## YMoO3 (Pnma)
HSE06, on the structure from r2SCAN+U results
high-frequency dielectric constant ε$_∞$: 5.25

## δ-ULu$_6$O$_{12}$
r2SCAN's bands fitted to HSE06's (with spin-orbit coupling) results
HSE06 band gap of the underlying bands, including spin–orbit coupling: 3.48 eV

## pyroxene-type GaBiO$_3$
r2SCAN, harmonic results
frequency of the lowest-lying optic mode at the Brillouin-zone centre (r²SCAN, imaginary taken as negative): 20 cm⁻¹
highest zone-centre mode frequency from r²SCAN, neglecting LO–TO splitting: 738 cm⁻¹
minimum r2SCAN phonon frequency at cell-doubling zone-boundary points (negative if imaginary): 11 cm⁻¹
r2SCAN imaginary soft-mode frequency (most negative value, 0 if none): 0 cm⁻¹
highest phonon frequency calculated with r2SCAN: 738 cm⁻¹
first moment of the normalized r2SCAN phonon density of states: 317 cm⁻¹

## ferropseudobrookite (iron dititanate)
Boltzmann equation in r2SCAN results
remark: without scattering by spins
highest-to-lowest directional ratio of lattice thermal conductivity κ$_l$ at 300 K obtained by solving the BTE with r2SCAN force constants: 1.21
κ$_{lat}$ along the lowest-conductivity axis (T = 300 K, r²SCAN): 6.11 W/(m·K)
κ$_l$,avg (300 K, phonon BTE, r2SCAN): 6.81 W/(m·K)